Crystal, Symmetry, Functional, Cell volume per atom [Å3/atom]
hexagonal niobium copper gallium carbide Nb4CuGaC2, "P-6m2, #187", GGA-PBEsol, 13.9
Ni3PtO8, P-3m1, BEEF-vdW, 11.5
triclinic La4Te2SeS5, "P1, #1", r2SCAN meta-GGA, 26.1
monoclinic diarsenic tritelluride, "C2/m, #12", rVV10, 29.6